DFT results

When the surface reaction N2H4(ads) → 2 NH2(ads) on Ir(211) with 1.6 preadsorbed acetylacetonate ligands per nm² (1.82 nm² cell, acac: acetylacetonate) is calculated with harmonic transition-state theory on r2SCAN+rVV10//rev-vdW-DF2 (remark: the same calculation in rev-vdW-DF2 missed its lab check on clean surfaces' barriers; the layer has a lower arrangement that the search missed; the layer rearranges into a higher form than its reference, and a lower one may exist; the search may have missed a lower arrangement of the layer; any barrier to entering the layer is left out), the log10(sr) at 300 °C, with sr the reactive sticking coefficient without blocking by the layer is 0.0.

We ran harmonic transition-state theory on RPBE//rev-vdW-DF2 on CH3OH* → CH2OH* + H* on Mo(321) precovered with 1.2 C6H6/nm² (slab area 1.67 × 10⁻¹⁴ cm² per cell) (remark: any barrier to entering the layer is left out) and found that its log10(sr) at 300 °C, with sr the reactive sticking coefficient without blocking by the layer is -7.3.

We ran harmonic transition-state theory on rev-vdW-DF2 on the reaction Ru(C6H6)(chd)* → Ru(C6H6)* + chd* on Ru(0001) precovered with 7.5 CO per nm² (1.59 nm² cell, chd: 1,3-cyclohexadiene) (remark: this method missed its lab check on clean surfaces' barriers; the barrier may be too high, as the path starts above the reactants' lowest state; the path may rise further; any barrier to entering the layer is left out; only an estimate, as no saddle converged; may be too fast, as any rise to the separated fragments isn't counted) and found that its log10(sr) at 300 °C, with sr the reactive sticking coefficient without blocking by the layer is -6.4.

We ran harmonic transition-state theory on RPBE//rev-vdW-DF2 on the reaction Rh(C2H4)2(acac)* → Rh(CH3C(O)CHC(CH2)O)(C2H4)2* + H* on Rh(211) precovered with 7.9 NH per nm² (1.78 nm² cell, acac: acetylacetonate) (remark: may be too fast, as any rise to the separated fragments isn't counted) and found that its log10(sr) at 300 °C, with sr the reactive sticking coefficient without blocking by the layer is -22.2.

When the reaction RuCl2(CO)3* → RuCl2(CO)2* + CO* on Ru/Si-terminated CsCl-type RuSi(110) precovered with 5.1 Cl per nm² (0.97 nm² cell) is calculated with harmonic transition-state theory on RPBE//rev-vdW-DF2 (remark: the saddle has no imaginary mode on a rigid slab; the layer rearranges into a higher form than its reference, and a lower one may exist; may be too fast, as any rise to the separated fragments isn't counted), the log10(sr) at 300 °C, with sr the reactive sticking coefficient without blocking by the layer is -18.4.

When the reaction Ru(acac)2(CO)2* → Ru(acac)(CO)2* + acac* on Al-terminated RuAl(100) precovered with 1.9 CH3CH(CH2)CH3 per nm² (1.61 nm² cell, acac: acetylacetonate) is calculated with harmonic transition-state theory on r2SCAN+rVV10//rev-vdW-DF2 (remark: the same calculation in rev-vdW-DF2 missed its lab check on clean surfaces' barriers; any barrier to entering the layer is left out; may be too fast, as any rise to the separated fragments isn't counted), the log10(sr) at 300 °C, with sr the reactive sticking coefficient without blocking by the layer is 0.0.